Q: What does r²SCAN give for the Ag_{Ca} defect in calcium tungstate (CaWO4) (P2/c) (1 out of 4)?
A: The net magnetic moment of the simulation cell (spin only) is 1 μB and the largest local spin magnetic moment μ_spin is 0.469 μB.

Q: What does MS-PBEl give for the Ru_{Co} defect in L21 AlCo2Ta (1 out of 16) (remark: doubtful: it includes the strain energy of another functional's geometry)?
A: The ΔE_sub is -0.05 eV.

Q: What does r²SCAN give for a WYO4(010) slab (C2/c) (thickness t = 10.9 Å)?
A: The average nearest-neighbor distance ⟨dNN⟩ is 1.940 Å, the distance between the top and bottom atomic planes of the slab is 10.25 Å and the shortest interatomic distance is 1.799 Å.

Task: estimate the GGA-PBEsol result for the (10-10) surface of Nb2PtAl3 (P63/mmc) (9.0 Å film).
Answer: density of states within about 0.2 eV of the Fermi energy 0.668 states/eV per atom

Q: What does GGA-PBEsol give for the N_{O} defect (site 4 of 4) in TiSi3O8 (P2/m) (doped with 12.5% nitrogen)?
A: The net magnetic moment of the simulation cell (spin only) is 1 μB and the largest local spin magnetic moment μ_spin is 0.559 μB.

Task: estimate the r²SCAN result for the Zr_{W} defect in RuW3 (Pm-3n) (1 out of 24).
Answer: ΔE_sub -0.21 eV

Task: estimate the r²SCAN result for BeZn3S4 (P-43m).
Answer: conduction-band effective mass 0.25 m₀

Task: estimate the r²SCAN result for the Re_{Mo} defect in A15 AlMo3 (Pm-3n) (1 out of 24).
Answer: lattice parameter a 4.942 Å, average of the 14 shortest interatomic distances from the doping site 2.867 Å and relative variation of the volume per atom -0.220 %

Task: estimate the r²SCAN result for the neutral V_{Cu} defect in CuAu2Pd5 (Pbam) (supercell size: 32 atoms).
Answer: mean outward NN displacement Δr around the defect -0.011 Å and maximum host-atom displacement 0.072 Å

Q: What does GGA-PBEsol give for a Ni4Pt4Fe(110) slab (I4/mmm) (thickness t = 11.1 Å)?
A: The surface energy σ is 2.21 J m-2.

Task: estimate the HSE result for the (010) surface of CuBiS2 (Fdd2) (9.7 Å film) (remark: doubtful: the cells may differ in a second way, such as a distortion that only some of them made, so their differences needn't come from the stated change).
Answer: calculated energy gap 1.75 eV
In the lab, bulk CuBiS2 (Pnma) shows a band gap of 1.65 eV.

Q: What does r2SCAN+rVV10 give for the neutral V_{Al} defect (next to 1 Ag, 2 Al, 3 Cu and 6 Ti) in Al4Cu3AgTi4 (Amm2) (supercell size: 36 atoms)?
A: The density of states within about 0.4 eV of the Fermi energy is 0.550 states/eV per atom, the spin polarisation of the electronic states near the Fermi level is 1.78 % and the largest local spin magnetic moment μ_spin is 1.228 μB.

Q: What does HSE give for a (11-20) slab of calcium ruthenium trioxide (CaRuO3) (R-3c) (thickness t = 11.0 Å)?
A: The largest local spin magnetic moment μ_spin is 1.261 μB.

Task: estimate the GGA-PBEsol result for the Zn_{Al} defect (site 1 of 4) in Al2GaAsSb2 (P3m1) (1 out of 16).
Answer: ΔE_sub 0.68 eV

Task: estimate the SOGGA result for a Pd8Pt2Rh(001) slab (C2/m) (thickness t = 17.7 Å).
Answer: density of states within about 0.2 eV of the Fermi energy 2.042 states/eV per atom

Task: estimate the HISS result for the (001) surface of UPb2TeO8 (P21/c) (11.9 Å film) (remark: doubtful: it includes the strain energy of another functional's geometry).
Answer: surface energy σ 0.59 J m-2

Q: What does TASK give for a B1 indium monoselenide(001) slab (thickness t = 14.5 Å)?
A: The density of states within about 0.2 eV of the Fermi energy is 0.390 states/eV per atom.

Task: estimate the r2SCAN+SOC result for an In3AgLa2(11-20) slab (P3m1) (thickness t = 9.8 Å) (remark: doubtful: it includes the strain energy of another functional's geometry).
Answer: surface energy σ 1.05 J m-2

Task: estimate the r²SCAN result for the Sn_{Ga} defect in GaCd2AgTe4 (I-42m) (1 out of 4).
Answer: ΔE_sub 1.17 eV

Q: What does GGA-PBEsol give for Zn4Ir8TiZrHf2 (Imm2)?
A: The density of states within about 0.4 eV of the Fermi energy is 0.340 states/eV per atom and the mixing enthalpy with respect to I-4m2 HfTiIr4Zn2 and I-4m2 HfZrIr4Zn2 is 3.679 meV per atom.

Q: What does GGA-PBEsol give for Pd2Pt4Nb (C2/m)?
A: The formation energy per atom is -0.39 eV atom⁻¹.

Q: What does DFT-LDA give for SnPd6Ca2 (P-3m1)?
A: The density of states within about 0.2 eV of the Fermi energy is 0.406 states/eV per atom.

Q: What does r2SCAN+rVV10 give for NiIrMo2Ge2 (P-4m2)?
A: The mean atomic volume is 14.3 Å³ per atom.

Task: estimate the r²SCAN result for the Hf_{Zr} defect in Rh2ZrSc (Fm-3m) (1 out of 8).
Answer: density of states within about 0.4 eV of the Fermi energy 0.721 states/eV per atom